| formula | symmetry | method | remark | result | observed |
|---|---|---|---|---|---|
| Ti₃TaC₂N₂ | R3̄m | SevenNet-l3i5 (machine-learned potential) | - | Voigt–Reuss–Hill shear modulus 162.2 GPa; Hill-averaged Young's modulus 414.5 GPa; elastic stiffness constant C11 513.4 GPa; elastic stiffness constant C12 209.7 GPa; elastic stiffness constant C13 207.7 GPa; elastic stiffness constant C33 519.7 GPa | - |
| BaHCl₂ | P2/m | DFT (PBEsol) | - | Voigt–Reuss–Hill shear modulus 12.64 GPa; Hill-averaged Young's modulus 33.73 GPa; highest zone-center phonon frequency of the computed cell 4123 cm^-1; Poisson's ratio (Hill) 0.334; polycrystalline longitudinal elastic wave velocity vl 3.732 km s⁻¹; transverse sound velocity vt of the polycrystalline aggregate 1.863 km s⁻¹ | - |
| Cd₂GaNO₂ | Cmc2₁ | SevenNet-l3i5 (machine-learned potential) | - | Voigt–Reuss–Hill shear modulus 35.17 GPa; Hill-averaged Young's modulus 95.88 GPa; highest zone-center phonon frequency of the computed cell 670.0 cm^-1; Poisson's ratio (Hill) 0.363; polycrystalline longitudinal elastic wave velocity vl 5.098 km s⁻¹; transverse sound velocity vt of the polycrystalline aggregate 2.365 km s⁻¹ | - |
| Sc₅GeTe₄ | I4/m | PET-MAD-S 1.6 (machine-learned potential) | - | Voigt–Reuss–Hill shear modulus 34.61 GPa; Hill-averaged Young's modulus 87.76 GPa; elastic stiffness constant C11 119.9 GPa; elastic stiffness constant C12 37.63 GPa; elastic stiffness constant C13 24.60 GPa; elastic stiffness constant C33 154.9 GPa | - |
| Ga₆N₅P | R3 | PET-OMat-S+D3(BJ) (machine-learned potential) | - | Voigt–Reuss–Hill shear modulus 91.72 GPa; Hill-averaged Young's modulus 227.6 GPa; elastic stiffness constant C11 282.8 GPa; elastic stiffness constant C12 95.49 GPa; elastic stiffness constant C13 62.26 GPa; elastic stiffness constant C33 311.9 GPa | - |
| Ta7V6 | R-3m | PET-MAD-S 1.6 (machine-learned potential) | - | Voigt–Reuss–Hill shear modulus 72.27 GPa; Hill-averaged Young's modulus 188.9 GPa; elastic stiffness constant C11 255.6 GPa; elastic stiffness constant C12 120.9 GPa; elastic stiffness constant C13 113.0 GPa; elastic stiffness constant C33 263.1 GPa | - |
| WRh₂ | I4₁/amd | PET-MAD-S 1.6 (machine-learned potential) | - | Voigt–Reuss–Hill shear modulus 132.9 GPa; Hill-averaged Young's modulus 340.8 GPa; elastic stiffness constant C11 380.2 GPa; elastic stiffness constant C12 196.6 GPa; elastic stiffness constant C13 199.6 GPa; elastic stiffness constant C33 394.4 GPa | - |
| Ba₄CuAu₂Zn | Cm | PET-OMAD-S (machine-learned potential) | - | Voigt–Reuss–Hill shear modulus 10.93 GPa; Hill-averaged Young's modulus 28.66 GPa; highest zone-center phonon frequency of the computed cell 143.4 cm^-1; Poisson's ratio (Hill) 0.311; polycrystalline longitudinal elastic wave velocity vl 2.395 km s⁻¹; transverse sound velocity vt of the polycrystalline aggregate 1.253 km s⁻¹ | - |
| Sr2Ba3CaN2Sb2 | Fmmm | DFT (r2SCAN) | - | Voigt–Reuss–Hill shear modulus 35.08 GPa; Hill-averaged Young's modulus 84.01 GPa; mixing energy relative to SrCa₂NSb and SrBa₂NSb in the P4/mmm structure 20.01 meV/atom; Poisson's ratio (Hill) 0.198; polycrystalline longitudinal elastic wave velocity vl 4.316 km s⁻¹; transverse sound velocity vt of the polycrystalline aggregate 2.650 km s⁻¹ | - |
| 3R-WS2 | R3m | MACE-MPA-0+D3(BJ) (machine-learned potential) | - | Voigt–Reuss–Hill shear modulus 37.11 GPa; Hill-averaged Young's modulus 92.24 GPa; elastic stiffness constant C11 269.3 GPa; elastic stiffness constant C12 56.06 GPa; elastic stiffness constant C13 10.04 GPa; elastic stiffness constant C33 43.99 GPa | WS2 (P63/mmc): Young's modulus = 302.4 GPa (monolayer) |
| SrLaPt₂As₂ | P3̄m1 | PET-OMat-S (machine-learned potential) | - | Voigt–Reuss–Hill shear modulus 31.62 GPa; Hill-averaged Young's modulus 84.11 GPa; elastic stiffness constant C11 159.9 GPa; elastic stiffness constant C12 102.8 GPa; elastic stiffness constant C13 37.79 GPa; elastic stiffness constant C33 108.2 GPa | - |
| MgCdZnS₃ | Cm | DFT (PBEsol) | - | Voigt–Reuss–Hill shear modulus 21.82 GPa; Hill-averaged Young's modulus 58.85 GPa; Poisson's ratio (Hill) 0.349 | - |
| Ca₂MgRh₂ | P4/mbm | SevenNet-0 (machine-learned potential) | - | Voigt–Reuss–Hill shear modulus 14.78 GPa; Hill-averaged Young's modulus 41.15 GPa; elastic stiffness constant C11 80.29 GPa; elastic stiffness constant C12 62.22 GPa; elastic stiffness constant C13 51.39 GPa; elastic stiffness constant C33 80.91 GPa | - |
| vacancy-ordered double perovskite Rb₂ZrCl₆ | - | DFT (PBEsol) | - | Voigt–Reuss–Hill shear modulus 6.78 GPa; Hill-averaged Young's modulus 17.30 GPa; elastic stiffness constant C11 19.68 GPa; elastic stiffness constant C12 9.47 GPa; elastic stiffness constant C44 8.19 GPa; Poisson's ratio (Hill) 0.276 | - |
| PtPd₄Ag₄ | I4/mmm | EAM (force field) | - | Voigt–Reuss–Hill shear modulus 42.37 GPa; Hill-averaged Young's modulus 116.1 GPa; elastic stiffness constant C11 207.3 GPa; elastic stiffness constant C12 94.59 GPa; elastic stiffness constant C13 136.8 GPa; elastic stiffness constant C33 193.6 GPa | - |
| Sr₂ZnSeO₆ | Fm3̄m | MACE-MPA-0 (machine-learned potential) | - | Voigt–Reuss–Hill shear modulus 71.18 GPa; Hill-averaged Young's modulus 180.3 GPa; elastic stiffness constant C11 198.3 GPa; elastic stiffness constant C12 94.23 GPa; elastic stiffness constant C44 87.77 GPa; highest zone-center phonon frequency of the computed cell 650.3 cm^-1 | - |
| FeCoNi₂ | Pm | EAM (force field) | doubtful: it relaxed to a cell whose proportions differ from the given one's by over 8% | Voigt–Reuss–Hill shear modulus 63.57 GPa; Hill-averaged Young's modulus 168.6 GPa; highest zone-center phonon frequency of the computed cell 313.0 cm^-1; Poisson's ratio (Hill) 0.326; polycrystalline longitudinal elastic wave velocity vl 5.334 km s⁻¹; transverse sound velocity vt of the polycrystalline aggregate 2.709 km s⁻¹ | - |
| ordered GaP₀.₄Sb₀.₆ | R3m | PET-OMAD-S (machine-learned potential) | - | Voigt–Reuss–Hill shear modulus 30.08 GPa; Hill-averaged Young's modulus 76.89 GPa; elastic stiffness constant C11 101.3 GPa; elastic stiffness constant C12 37.50 GPa; elastic stiffness constant C13 31.57 GPa; elastic stiffness constant C33 115.9 GPa | - |
| BaMgCu₂Si₂ | P3̄m1 | PET-OMAD-S (machine-learned potential) | - | Voigt–Reuss–Hill shear modulus 42.49 GPa; Hill-averaged Young's modulus 104.9 GPa; elastic stiffness constant C11 140.0 GPa; elastic stiffness constant C12 40.68 GPa; elastic stiffness constant C13 29.38 GPa; elastic stiffness constant C33 117.0 GPa | - |
| Ag₃Zn₃In | P6₃/m | MACE-MPA-0 (machine-learned potential) | - | Voigt–Reuss–Hill shear modulus 18.82 GPa; Hill-averaged Young's modulus 52.08 GPa; elastic stiffness constant C11 94.59 GPa; elastic stiffness constant C12 63.10 GPa; elastic stiffness constant C13 62.78 GPa; elastic stiffness constant C33 106.9 GPa | - |
| InAl₅P₂Sb₄ | Cm | PET-OMat-S (machine-learned potential) | - | Voigt–Reuss–Hill shear modulus 28.61 GPa; Hill-averaged Young's modulus 72.79 GPa; Poisson's ratio (Hill) 0.272; empirical Vickers hardness estimate 4.320 GPa | - |
| CaCu₂As₂ | P3̄m1 | PET-OMAD-S (machine-learned potential) | doubtful: the cell is unstable against strain in DFT | Voigt–Reuss–Hill shear modulus 25.02 GPa; Hill-averaged Young's modulus 67.27 GPa; elastic stiffness constant C11 108.5 GPa; elastic stiffness constant C12 51.84 GPa; elastic stiffness constant C13 57.23 GPa; elastic stiffness constant C33 98.58 GPa | - |
| HfMn₂Pt₉ | P4/mmm | PET-OMat-S (machine-learned potential) | - | Voigt–Reuss–Hill shear modulus 79.27 GPa; Hill-averaged Young's modulus 209.2 GPa; elastic stiffness constant C11 264.8 GPa; elastic stiffness constant C12 161.7 GPa; elastic stiffness constant C13 157.5 GPa; elastic stiffness constant C33 255.8 GPa | - |
| Cd3HgS3Se | Cm | MACE-MPA-0 (machine-learned potential) | - | Voigt–Reuss–Hill shear modulus 14.21 GPa; Hill-averaged Young's modulus 38.73 GPa; Poisson's ratio (Hill) 0.363; polycrystalline longitudinal elastic wave velocity vl 3.497 km s⁻¹; transverse sound velocity vt of the polycrystalline aggregate 1.623 km s⁻¹; elastic Debye temperature θD 180.5 K | - |
| Sn₂Ge₂S₃Se₅ | Pm | PET-MAD-S 1.6+D3(BJ) (machine-learned potential) | - | Voigt–Reuss–Hill shear modulus 18.97 GPa; Hill-averaged Young's modulus 49.16 GPa; Poisson's ratio (Hill) 0.296 | - |
| ZrNi₂Cu | I4/mmm | MACE-MPA-0 (machine-learned potential) | - | Voigt–Reuss–Hill shear modulus 62.01 GPa; Hill-averaged Young's modulus 164.2 GPa; elastic stiffness constant C11 209.5 GPa; elastic stiffness constant C12 116.9 GPa; elastic stiffness constant C13 134.3 GPa; elastic stiffness constant C33 216.9 GPa | - |
| wurtzite AlSb | P63mc | DFT (r2SCAN) | - | Voigt–Reuss–Hill shear modulus 31.91 GPa; Hill-averaged Young's modulus 80.41 GPa; elastic stiffness constant C11 102.6 GPa; elastic stiffness constant C12 37.41 GPa; elastic stiffness constant C13 25.73 GPa; elastic stiffness constant C33 119.8 GPa | AlSb (F-43m): Young's modulus = 83 GPa (polycrystal, 298 K); AlSb (zincblende, F-43m): shear modulus = 31.1 GPa (isotropic polycrystal average) |
| Sb₂STe₂ | Pm | MACE-MPA-0+D3(BJ) (machine-learned potential) | - | Voigt–Reuss–Hill shear modulus 14.94 GPa; Hill-averaged Young's modulus 38.43 GPa; Poisson's ratio (Hill) 0.286 | - |
| Pd₉ZnBi₂ | P4/mmm | PET-MAD-S 1.6 (machine-learned potential) | - | Voigt–Reuss–Hill shear modulus 43.11 GPa; Hill-averaged Young's modulus 116.6 GPa; elastic stiffness constant C11 177.3 GPa; elastic stiffness constant C12 108.5 GPa; elastic stiffness constant C13 109.8 GPa; elastic stiffness constant C33 173.9 GPa | - |
| Al₂BP₂As | I4̄m2 | PET-MAD-S 1.6+D3(BJ) (machine-learned potential) | - | Voigt–Reuss–Hill shear modulus 60.29 GPa; Hill-averaged Young's modulus 149.8 GPa; elastic stiffness constant C11 176.5 GPa; elastic stiffness constant C12 33.52 GPa; elastic stiffness constant C13 67.60 GPa; elastic stiffness constant C33 189.1 GPa | - |
| Co₂NiAl₃ | Cmmm | PET-OMat-S (machine-learned potential) | - | Voigt–Reuss–Hill shear modulus 67.89 GPa; Hill-averaged Young's modulus 179.3 GPa; Poisson's ratio (Hill) 0.321; polycrystalline longitudinal elastic wave velocity vl 6.515 km s⁻¹; transverse sound velocity vt of the polycrystalline aggregate 3.349 km s⁻¹; elastic Debye temperature θD 490.8 K | - |
| Na₂AgI₂Cl | Immm | N12 | - | Voigt–Reuss–Hill shear modulus 7.72 GPa; Hill-averaged Young's modulus 20.58 GPa; Poisson's ratio (Hill) 0.333; polycrystalline longitudinal elastic wave velocity vl 2.687 km s⁻¹; transverse sound velocity vt of the polycrystalline aggregate 1.344 km s⁻¹; elastic Debye temperature θD 146.6 K | - |